Computed values

Mo(110) surface with a 1/2 ML (2×1) oxygen overlayer in threefold sites, surface Mo atom (bonded to 2 O and 10 Mo, and to N of the adsorbate; 1.0 Å below the adsorbate-free surface's top heavy atom) beside intact adsorbed SiMe2(NMe2)2, coverage 0.89 per nm² | r²SCAN+rVV10 | minimum Mo–O bond length 2.08 Å | maximum bond distance r_max(Mo–O) 2.10 Å | lower end of the Mo–Mo bond-length range 2.55 Å | Mo-Mo bond length (max) 3.27 Å | surface–adsorbate Mo–N bond length 2.40 Å